Crystal	Space group	Case	Theory	Remark	Result
(1 0 0)-oriented Ge9C surface	Imm2, no. 44	7.7 Å thick layer	vdW-DF2	doubtful: it includes the strain energy of another functional's geometry	surface energy 0.66 J/m²
ordered Nb3Te0.5S0.5	Pm-3, no. 200	-	DFT (r2SCAN)	-	elastic Debye temperature 397.7 K
FeCoNi4	Pmm2, no. 25	neutral cobalt vacancy (V_Co), 36-atom supercell, elemental reference states	MACE-MPA-0 (machine-learned potential)	-	formation energy 1.58 eV
Sc3IrGa5	P31m, no. 157	neutral gallium vacancy (V_Ga) (12-fold site), 27 atoms/cell	TM	-	density of states within about 0.4 eV of the Fermi level 0.452 states/eV per atom
Zr4S2Se5Te	P3m1, no. 156	sulfur-site arsenic (As_S) (site 1 of 2), 1 of 6 replaced	N12	doubtful: it includes the strain energy of another functional's geometry	substitution energy 2.33 eV
(1 1 0)-oriented Sr2Cu surface	I4/mmm, no. 139	8.0 Å thick layer	DFT (r2SCAN)	-	work function 2.55 eV
(11-20)-oriented ordered Cs0.5Na2.5Bi surface	P3m1, no. 156	8.2 Å thick layer	DFT (r2SCAN)	-	ionization potential 2.94 eV
(1 0 0)-oriented SrInP surface	P4/nmm, no. 129	6.4 Å thick layer	DFT (r2SCAN)	-	mean distance to the nearest neighbour 2.647 Å; distance between the film's outermost nuclei 4.414 Å; shortest distance between two atoms 2.422 Å
Sc2Zr2O7	C2/m	-	hybrid DFT (HSE06)	-	volume 14.7 Å³ per atom
Al6C3N2	#166	substitutional Bi on the Al site (next to 3 C), on 1 of 18 sublattice sites	DFT (LDA)	-	net spin moment of the cell 0.000 μB; largest spin moment on one atom 0.000 μB
(1 1 0)-oriented Sc5PdGa4 surface	P4/mmm, no. 123	4.7 Å thick layer	DFT (r2SCAN)	-	density of states within about 0.2 eV of the Fermi level 1.122 states/eV per atom
BeZnSe2	P-4m2, no. 115	selenium-site chlorine (Cl_Se), 1 of 16 replaced	DFT (r2SCAN)	-	lattice constant a 3.802 Å; lattice constant c 5.504 Å; mean distance from the doped site to its 4 nearest neighbours 2.497 Å; change in volume per atom 0.105 %
(1 0 1)-oriented FeSn4 surface	P4/mcc, no. 124	6.4 Å thick layer	DFT (r2SCAN)	-	net magnetic moment 0.32 μB per atom
(1 0 0)-oriented CoCrAs2 surface	Pmn21, no. 31	6.9 Å thick layer	HSEsol	-	theoretical band gap 0.00 eV
BaPbFeNbO6	F-43m, no. 216	-	DFT (LDA)	doubtful: it includes the strain energy of another functional's geometry	formation energy -2.53 eV per atom
(1 1 0)-oriented Pd5Ge surface	C2/m, no. 12	13.3 Å thick layer	hybrid DFT (HSE06)	-	theoretical band gap 0.00 eV